First-principles data

With r²SCAN, we obtain for Ba2TiSnO6 (Fm-3m) a highest vibration at Γ, without the longitudinal shift of 755 cm⁻¹, a strongest Raman line between 120 and 400 cm⁻¹ of 127 cm⁻¹, a scattering efficiency of the strongest Raman line between 120 and 400 cm⁻¹ of 20.6 10⁻⁹ per cm and steradian, a scattering efficiency of all the Raman lines between 120 and 400 cm⁻¹, longitudinal ones aside of 34.5 10⁻⁹ per cm and steradian and a share of the strongest Raman line between 120 and 400 cm⁻¹ in the spectrum's area of 8 %. Calculations on ZnSnF6 (zinc hexafluorostannate) (R-3) with r²SCAN yield a highest vibration at Γ, without the longitudinal shift of 617 cm⁻¹, a strongest Raman line between 120 and 400 cm⁻¹ of 212 cm⁻¹, a scattering efficiency of the strongest Raman line between 120 and 400 cm⁻¹ of 26.5 10⁻⁹ per cm and steradian, a scattering efficiency of all the Raman lines between 120 and 400 cm⁻¹, longitudinal ones aside of 44.1 10⁻⁹ per cm and steradian and a share of the strongest Raman line between 120 and 400 cm⁻¹ in the spectrum's area of 23 %. Calculations on GaPH2I2 (C2221) with r²SCAN yield a highest vibration at Γ, without the longitudinal shift of 2455 cm⁻¹, a strongest Raman line between 120 and 400 cm⁻¹ of 192 cm⁻¹, a scattering efficiency of the strongest Raman line between 120 and 400 cm⁻¹ of 571.2 10⁻⁹ per cm and steradian, a scattering efficiency of all the Raman lines between 120 and 400 cm⁻¹, longitudinal ones aside of 786.5 10⁻⁹ per cm and steradian and a share of the strongest Raman line between 120 and 400 cm⁻¹ in the spectrum's area of 29 %. Calculations on RbPaCl6 (F-43m) (window: 120 400) with r²SCAN yield a highest vibration at Γ, without the longitudinal shift of 340 cm⁻¹. Calculations on SrMg2N2 (P-3m1) with r2SCAN+rVV10 yield a highest vibration at Γ, without the longitudinal shift of 511 cm⁻¹, a scattering efficiency of the strongest Raman line above 50 cm⁻¹ of 121.0 10⁻⁹ per cm and steradian, a scattering efficiency of all the Raman lines above 50 cm⁻¹, longitudinal ones aside of 269.8 10⁻⁹ per cm and steradian and a share of the strongest Raman line in the spectrum's area of 45 %. With r2SCAN+rVV10, we obtain for AlCl3 (aluminum chloride) (C2/m) a highest vibration at Γ, without the longitudinal shift of 449 cm⁻¹, a strongest Raman line between 120 and 400 cm⁻¹ of 310 cm⁻¹, a scattering efficiency of the strongest Raman line between 120 and 400 cm⁻¹ of 131.0 10⁻⁹ per cm and steradian, a scattering efficiency of all the Raman lines between 120 and 400 cm⁻¹, longitudinal ones aside of 170.3 10⁻⁹ per cm and steradian and a share of the strongest Raman line between 120 and 400 cm⁻¹ in the spectrum's area of 76 %. Calculations on Sr5(PO4)3F (P63/m) with r²SCAN yield a highest vibration at Γ, without the longitudinal shift of 1102 cm⁻¹, a strongest Raman line between 700 and 1400 cm⁻¹ of 944 cm⁻¹, a scattering efficiency of the strongest Raman line between 700 and 1400 cm⁻¹ of 46.8 10⁻⁹ per cm and steradian, a scattering efficiency of all the Raman lines between 700 and 1400 cm⁻¹, longitudinal ones aside of 56.7 10⁻⁹ per cm and steradian and a share of the strongest Raman line between 700 and 1400 cm⁻¹ in the spectrum's area of 44 %. Calculations on K2Mg(SeO3)2 (R-3m) with r²SCAN yield a highest vibration at Γ, without the longitudinal shift of 825 cm⁻¹, a strongest Raman line between 700 and 1400 cm⁻¹ of 825 cm⁻¹, a scattering efficiency of the strongest Raman line between 700 and 1400 cm⁻¹ of 214.1 10⁻⁹ per cm and steradian, a scattering efficiency of all the Raman lines between 700 and 1400 cm⁻¹, longitudinal ones aside of 276.1 10⁻⁹ per cm and steradian and a share of the strongest Raman line between 700 and 1400 cm⁻¹ in the spectrum's area of 59 %.